amorphous InGaZnO4 (cooled at 3 K/ps), O atom (bonded to 2 In and 1 Ga; 3.92 Å from the defect) at an O vacancy holding two H (charge +2; as one H on metal and a hydroxyl; the missing O was bonded to 3 In and 1 Zn; nearest metals In at 2.1 Å, In at 2.1 Å, In at 2.6 Å, Zn at 2.7 Å and Ga at 3.2 Å); HSE06 on r2SCAN geometries (remark: such values missed their lab check; a learned potential made the glass); ¹⁷O NMR quadrupolar coupling parameter C_Q: 6.10 MHz
quartz (silicon(IV) oxide) (P3221), vacancy-P pair (V_O–P_Si), ground-state configuration in each charge state; DD-r2SCAN (remark: not checked against measurements); lowest principal value of the elastic dipole tensor for q = +1, EF = E_VBM (positive = expansive): -12.6 eV; middle eigenvalue of the elastic dipole tensor, charge state +1, EF at the valence band maximum (positive for lattice expansion): -3.9 eV; largest principal elastic dipole component, q = +1, Fermi level referenced to and set at the VBM (positive sign for lattice dilation): 0.6 eV
gaseous SiCpCl2, name: dichloro(cyclopentadienyl)silicon; binary-encounter-Bethe (BEB) theory on Hartree-Fock orbitals with an ωB97M-V threshold (remark: not checked against measurements); total electron ionization cross section at 10 eV: 0.416 Å²; total electron ionization cross section at 12 eV: 1.13 Å²; total electron ionization cross section at 15 eV: 2.97 Å²; total electron ionization cross section at 20 eV: 7.26 Å²; total electron ionization cross section at 30 eV: 13.5 Å²; total electron ionization cross section at 50 eV: 18.5 Å²
*SiCl4 → *SiCl3 + *Cl over Cu(111); harmonic transition-state theory on RPBE//rev-vdW-DF2 (remark: the reactant is unbound in this method, so this means little); log₁₀ of the forward rate constant kf (s⁻¹) at 200 °C: -0.8; log₁₀ of the forward rate constant kf (s⁻¹) at 300 °C: 1.6; log₁₀ of the forward rate constant kf (s⁻¹) at 400 °C: 3.3